{"compound": "clean Si(100)-p(2×2) surface with asymmetric dimers", "system": "C atom (bonded to H, N and C, and to Si of the surface; one of 2 alike) of intact adsorbed pyrrole, 0.85 nm⁻² coverage", "method": "r2SCAN on r2SCAN+rVV10 geometries", "ground-state partial charge on C from Bader analysis [e]": -0.23, "q_Bader(C) with the core hole (hole charge included) [e]": -0.94, "screening electrons gained by the adsorbate with the core hole (Bader count, which overstates charge transfer)": 0.51}
{"compound": "4H-SiC(0001), with one H on each top Si atom", "system": "surface C atom (bonded to 4 Si, and to Ru of the adsorbate; 0.6 Å below the adsorbate-free surface's top heavy atom) beside reacted RuO4 (split into ORu (on C and Si) and 3 × OH (with H from the slab, on Si)), coverage 1.02 per nm²", "method": "r2SCAN on r2SCAN+rVV10 geometries", "remark": "other products may be lower", "ground-state partial charge on C from Bader analysis [e]": -2.66, "q_Bader(C) with the core hole (hole charge included) [e]": -2.32}
{"compound": "amorphous Al2O3 with 7.2 OH per nm²", "system": "C atom (bonded to 3 H and Al) of intact adsorbed AlMeCl2, coverage 0.90 per nm²", "method": "r2SCAN on r2SCAN+rVV10 geometries", "remark": "one small patch, and a learned potential made the glass; the surface is metastable, as it has a lower form", "ground-state partial charge on C from Bader analysis [e]": -0.68, "q_Bader(C) with the core hole (hole charge included) [e]": -1.39, "screening electrons gained by the adsorbate with the core hole (Bader count, which overstates charge transfer)": 0.08}
{"compound": "Ru(0001), with a quarter layer of O in hcp hollows (2×2)", "system": "C atom (in C7H5O2Ru; bonded to O and Ru, and to 3 Ru of the surface; one of 2 alike) of reacted RuCpEt(CO)2 (split into C7H5O2Ru (on Ru) and C2H5 (on Ru)), coverage 0.99 per nm²", "method": "r2SCAN on r2SCAN+rVV10 geometries", "remark": "other products may be lower", "ground-state partial charge on C from Bader analysis [e]": 0.50, "q_Bader(C) with the core hole (hole charge included) [e]": -0.20, "screening electrons gained by the adsorbate with the core hole (Bader count, which overstates charge transfer)": 1.08}
{"compound": "ZrO₂(1̄11) (monoclinic, hydroxylated, bridging OH at 4.5 nm⁻²)", "system": "C atom (in C9H17N2O3Zr; bonded to H, 2 C and Zr; C-C 1.41 to 1.52 Å, C-Zr 2.50 Å; one of 2 alike) of the adsorbed product of the step O-Zr(C5H5)(NMe2)2* + O3 → O-Zr(NMe2)2(C5H5O3)* (earlier: ZrCp(NMe2)3 binds at O-H and loses NMe2 as HNMe2), 0.75 nm⁻² coverage", "method": "r2SCAN on r2SCAN+rVV10 geometries", "remark": "the product may have lower forms", "ground-state partial charge on C from Bader analysis [e]": -0.19, "q_Bader(C) with the core hole (hole charge included) [e]": -1.22, "screening electrons gained by the adsorbate with the core hole (Bader count, which overstates charge transfer)": 0.20, "spread of the C 1s initial-state shifts across like atoms (highest minus lowest) [eV]": 0.15}
{"compound": "pristine Al(111)", "system": "C atom (bonded to H and 2 C; one of 5 alike) of intact adsorbed aniline, 0.91 nm⁻² coverage", "method": "r2SCAN on r2SCAN+rVV10 geometries", "ground-state partial charge on C from Bader analysis [e]": -0.08, "q_Bader(C) with the core hole (hole charge included) [e]": -1.27, "screening electrons gained by the adsorbate with the core hole (Bader count, which overstates charge transfer)": 0.79, "spread of the C 1s initial-state shifts across like atoms (highest minus lowest) [eV]": 0.19}
{"compound": "gaseous 1-methoxy-2-methyl-2-propanol (Hmmp)", "system": "C atom (bonded to 2 H, O and C), molecule in vacuo", "method": "r2SCAN on r2SCAN+rVV10 geometries", "ground-state partial charge on C from Bader analysis [e]": 0.51, "q_Bader(C) with the core hole (hole charge included) [e]": -0.56}
{"compound": "bare amorphous InGaZnO4", "system": "C atom (bonded to O and W, and to O of the surface) of intact adsorbed W(CO)6, coverage 0.86 per nm²", "method": "r2SCAN on r2SCAN+rVV10 geometries", "remark": "one small patch, and a learned potential made the glass; a bond of the surface opens", "ground-state partial charge on C from Bader analysis [e]": 1.28}
{"compound": "bare Mo(110)", "system": "C atom (bonded to H and 2 O, and to Mo of the surface) of intact adsorbed HCOOH, coverage 0.89 per nm²", "method": "r2SCAN on r2SCAN+rVV10 geometries", "ground-state partial charge on C from Bader analysis [e]": 0.66, "q_Bader(C) with the core hole (hole charge included) [e]": -0.13, "screening electrons gained by the adsorbate with the core hole (Bader count, which overstates charge transfer)": 0.68}
{"compound": "pristine W(110)", "system": "C atom (in C6H6N; bonded to N and 2 C, and to W of the surface) of the adsorbed product of the step aniline → NHPh* + H* (aniline dissociates at a bond to H), 0.88 nm⁻² coverage", "method": "r2SCAN on r2SCAN+rVV10 geometries", "remark": "the product may have lower forms", "ground-state partial charge on C from Bader analysis [e]": 0.14, "q_Bader(C) with the core hole (hole charge included) [e]": -0.85, "screening electrons gained by the adsorbate with the core hole (Bader count, which overstates charge transfer)": 0.90}
{"compound": "low-cristobalite SiO₂ (101) facet carrying trimethylsilyloxy groups at 2.4/nm² and OH at 2.4/nm²", "system": "C atom (in C2HF3O2; bonded to 3 F and C) of reacted CF3COOH (turned into C3H4F3O2 (with CH3 from the slab, on Si)), 0.61 nm⁻² coverage", "method": "r2SCAN on r2SCAN+rVV10 geometries", "remark": "one of several forms of this termination; other products may be lower", "ground-state partial charge on C from Bader analysis [e]": 1.82, "q_Bader(C) with the core hole (hole charge included) [e]": 0.91, "screening electrons gained by the adsorbate with the core hole (Bader count, which overstates charge transfer)": 0.23}
{"compound": "bixbyite In₂O₃ exposing an adsorbate-free (111) plane", "system": "C atom (in C5H7O2; bonded to O and 2 C; one of 2 alike) of reacted acetylacetone (enol) (split into C5H7O2 (on In) and H (on O)), 0.56 nm⁻² coverage", "method": "r2SCAN on r2SCAN+rVV10 geometries", "remark": "other products may be lower", "ground-state partial charge on C from Bader analysis [e]": 0.78, "spread of the C 1s initial-state shifts across like atoms (highest minus lowest) [eV]": 0.10}
{"compound": "TiSi₂ (titanium disilicide)", "space_group": "Fddd", "system": "Cᵢ defect, energetically preferred site, C with 4 neighboring Si", "method": "DFT-r2SCAN", "Bader charge on C [e]": -2.60, "C Bader volume [Å3]": 13.5}
{"compound": "amorphous HfO2 with 6.7 OH per nm²", "system": "C atom (bonded to H, O and C) of intact adsorbed benzaldehyde, coverage 0.84 per nm²", "method": "r2SCAN on r2SCAN+rVV10 geometries", "remark": "one small patch, and a learned potential made the glass", "ground-state partial charge on C from Bader analysis [e]": 0.92}
{"compound": "a-Si₃N₄ with 4.3 NH₂/nm² and 4.3 NH/nm²", "system": "C atom (bonded to 3 H and N; C-N 1.46 Å) of intact adsorbed Zr(NMe2)4, 0.86 nm⁻² coverage", "method": "r2SCAN on r2SCAN+rVV10 geometries", "remark": "one small patch, and a learned potential made the glass; the surface is metastable, as it has a lower form; partly dissociated, with a bond stretched by over 18%; a bond of the surface opens", "ground-state partial charge on C from Bader analysis [e]": 0.33, "q_Bader(C) with the core hole (hole charge included) [e]": -0.78, "screening electrons gained by the adsorbate with the core hole (Bader count, which overstates charge transfer)": 0.10}
{"compound": "pristine Co(0001)", "system": "C atom (bonded to 3 H and C) of intact adsorbed EtOH, 1.19 nm⁻² coverage", "method": "r2SCAN on r2SCAN+rVV10 geometries", "remark": "the hole is probably overscreened in this small cell", "q_Bader(C) with the core hole (hole charge included) [e]": -1.12, "screening electrons gained by the adsorbate with the core hole (Bader count, which overstates charge transfer)": 0.33}
{"compound": "pristine RuAl(110)", "system": "C atom (bonded to 3 H and Ga, and to Ru of the surface; one of 2 alike) of intact adsorbed GaMe3, 1.00 nm⁻² coverage", "method": "r2SCAN on r2SCAN+rVV10 geometries", "remark": "at best metastable, as a reacted form is lower", "ground-state partial charge on C from Bader analysis [e]": -0.41, "q_Bader(C) with the core hole (hole charge included) [e]": -1.24, "screening electrons gained by the adsorbate with the core hole (Bader count, which overstates charge transfer)": 0.55, "spread of the C 1s initial-state shifts across like atoms (highest minus lowest) [eV]": 0.26}
{"compound": "(111) surface of TiN with a full oxygen overlayer where the next nitrogen layer would lie and hydrogen on every third oxygen atom", "system": "C atom (in C6H19N2Si, which has no bond to the surface; bonded to 3 H and Si; C-Si 1.84 Å) of reacted SiMe2(NMe2)2 (turned into C6H19N2Si (with H from the slab, with no bond to the surface)), 1.08 nm⁻² coverage", "method": "r2SCAN on r2SCAN+rVV10 geometries", "remark": "an idealized termination; other products may be lower; the hole is probably overscreened in this small cell; a charge-transfer final state, so the main line may lie higher", "q_Bader(C) with the core hole (hole charge included) [e]": -1.51, "screening electrons gained by the adsorbate with the core hole (Bader count, which overstates charge transfer)": 0.65}
{"compound": "pristine Ir(111)", "system": "C atom (bonded to H and 2 C, and to Ir of the surface; one of 5 alike) of intact adsorbed aniline, 0.98 nm⁻² coverage", "method": "r2SCAN on r2SCAN+rVV10 geometries", "ground-state partial charge on C from Bader analysis [e]": -0.12, "q_Bader(C) with the core hole (hole charge included) [e]": -1.16, "screening electrons gained by the adsorbate with the core hole (Bader count, which overstates charge transfer)": 0.87, "spread of the C 1s initial-state shifts across like atoms (highest minus lowest) [eV]": 0.35}
{"compound": "Ni3Al", "space_group": "Pm-3m", "system": "C trapped at a vacancy of Al, C next to 6 Ni", "method": "DFT-r2SCAN", "remark": "run without spin, though r2SCAN would give the crystal moments", "Bader charge on C [e]": -0.85, "C Bader volume [Å3]": 7.1}
{"compound": "clean NiSi(010) (Pnma setting, b the shortest axis)", "system": "C atom (bonded to 3 H and C; 3.6 Å above the adsorbate-free surface's top heavy atom) of intact adsorbed AlEt3, 0.89 nm⁻² coverage", "method": "r2SCAN on r2SCAN+rVV10 geometries", "remark": "the thin slab distorts; the surface is metastable, as it has a lower form; at best metastable, as a reacted form is lower", "ground-state partial charge on C from Bader analysis [e]": 0.11, "q_Bader(C) with the core hole (hole charge included) [e]": -1.06, "screening electrons gained by the adsorbate with the core hole (Bader count, which overstates charge transfer)": 0.35}
{"compound": "CuAl₂ (copper dialuminide)", "space_group": "I4/mcm", "system": "C-N interstitial pair, theta phase, 96-site supercell, separated by 2.78 Å with 2 neighboring host atoms in common, C and N adjacent to 4 and 4 Al respectively", "method": "DFT-r2SCAN", "remark": "leaves out electrons at density maxima between the atoms", "Bader charge on C [e]": -2.52, "Bader charge on N [e]": -2.38}
{"compound": "bare Cu(111)", "system": "C atom (bonded to 2 H, N and C) of intact adsorbed BuNH2, coverage 1.14 per nm²", "method": "r2SCAN on r2SCAN+rVV10 geometries", "remark": "the hole is probably overscreened in this small cell", "q_Bader(C) with the core hole (hole charge included) [e]": -0.78, "screening electrons gained by the adsorbate with the core hole (Bader count, which overstates charge transfer)": 0.39}
{"compound": "bare NiAl(110)", "system": "C atom (bonded to 2 H, C and Ga; C-C 1.52 Å, C-Ga 1.99 Å) of intact adsorbed GaEt3, coverage 1.08 per nm²", "method": "r2SCAN on r2SCAN+rVV10 geometries", "remark": "at best metastable, as a reacted form is lower", "ground-state partial charge on C from Bader analysis [e]": -0.30, "q_Bader(C) with the core hole (hole charge included) [e]": -1.14, "screening electrons gained by the adsorbate with the core hole (Bader count, which overstates charge transfer)": 0.53}
{"compound": "bare CoSi₂(111) slab whose topmost trilayer is Si–Co–Si", "system": "C atom (bonded to 3 H and N; one of 4 alike) of intact adsorbed SiH2(NMe2)2, 0.91 nm⁻² coverage", "method": "r2SCAN on r2SCAN+rVV10 geometries", "remark": "partly dissociated, with a bond stretched by over 18%", "ground-state partial charge on C from Bader analysis [e]": 0.29, "q_Bader(C) with the core hole (hole charge included) [e]": -0.81, "screening electrons gained by the adsorbate with the core hole (Bader count, which overstates charge transfer)": 0.44}
{"compound": "pristine AlN(101̄0)", "system": "C atom (bonded to 2 O, and to N of the surface) of intact adsorbed CO2, 1.08 nm⁻² coverage", "method": "r2SCAN on r2SCAN+rVV10 geometries", "remark": "less sure, as electrons probably drifted into a level that the hole pulls down", "q_Bader(C) with the core hole (hole charge included) [e]": 0.69, "screening electrons gained by the adsorbate with the core hole (Bader count, which overstates charge transfer)": 0.95}
{"compound": "pristine Rh(111)", "system": "C atom (in C2CoNO3; bonded to O and Co, and to Rh of the surface; one of 2 alike) of reacted Co(CO)3(NO) (split into C2CoNO3 (on Rh) and CO (on Rh)), 1.01 nm⁻² coverage", "method": "r2SCAN on r2SCAN+rVV10 geometries", "remark": "other products may be lower", "ground-state partial charge on C from Bader analysis [e]": 0.87, "q_Bader(C) with the core hole (hole charge included) [e]": 0.20, "screening electrons gained by the adsorbate with the core hole (Bader count, which overstates charge transfer)": 1.04}